Calculated properties

| Formula | Symmetry | Method | Incompressibility [GPa] |
|---|---|---|---|
| orthorhombic CrRh2 | Pnma | GGA-PBEsol | 296 |